DFT results

According to DFT (LDA), CsSi2P3 in P-4m2, No. 115 has a TD-DFT optical penetration depth δp at λ = 30.4 nm of 143.6 nm, a TD-DFT optical penetration depth δp at λ = 58.4 nm of 24.1 nm, a reflectance at a wavelength of 30.4 nm from time-dependent density functional theory of 0.29 %, a reflectance at a wavelength of 58.4 nm from time-dependent density functional theory of 9.0 % and an absorption length ratio L_abs(30.4 nm)/L_abs(58.4 nm) of 6.0. At the r2SCAN, from the Fermi surface level, NaMnZnGe2 in P4/nmm shows a mean free-carrier plasma frequency ωpl of 4.46 eV. At the HSE06+D3 level, Rb2NO2Cl in Pmn2_1, No. 31 shows a formation enthalpy of -1.39 eV per atom. According to r2SCAN+rVV10, HgCsI3 in Pmm2, No. 25 has a formation enthalpy of -0.94 eV per atom. At the DFT (PBEsol) level, Bi2Sc3RbTe2 in R-3m, No. 166 shows a phonon-limited electrical resistivity at 300 K in the lowest-resistivity direction of 39.47 μΩ-cm, an electrical resistivity anisotropy ratio (max/min) of 10.59, a ρph(77 K) from Ziman's resistivity formula of 9.27 μΩ-cm, a phonon-limited (1/ρ)(dρ/dT) at T = 300 K of 0.36 % per K, a Drude relaxation time at 300 K of 27.5 fs and a Drude plasma frequency ωp from PBEsol of 1.77 eV. According to DFT (r2SCAN), Ca4Pd6Ge7 in Im-3m has a magnetization M of 0.00 μB per atom. According to GW (G0W0@r2SCAN), RbTaO4H2 in Pnma, No. 62 has a computed band gap of 5.18 eV. At the r2SCAN+rVV10 level, LiLaSe2 in I41/amd (remark: without LO-TO splitting) shows a highest Γ-point phonon frequency of 170 cm-1.